DFT results

Q: What does r2SCAN meta-GGA give for Ba4AuZn (P4/mmm)?
A: The cell volume per atom is 42.8 Å3/atom.

Q: What does r2SCAN meta-GGA give for Cs4AuI2Cl (P2/m)?
A: The cell volume per atom is 51.8 Å3/atom.

Task: estimate the PET-OMat-S (machine-learned potential) result for trigonal Cd2 Hg2 Se1 Te3 (P3m1, trigonal).
Answer: cell volume per atom 35.1 Å3/atom

Task: estimate the HSE03 result for tetragonal Si4 V1 W1 (P4/nmm, tetragonal).
Answer: cell volume per atom 13.0 Å3/atom